Computed values

crystal; system; method; closest Sc-Ru approach [Å]; minimum Sc–Sc separation [Å]; Bader charge on the scandium solute [e]; normal expansion relative to the clean grain boundary [Å]
Sc at the (10-11)[1-210] symmetric tilt grain boundary in hcp Ru; substituting for Ru, 7.6 solute atoms per nm²; r²SCAN; 2.57; 2.70; 1.45; 0.26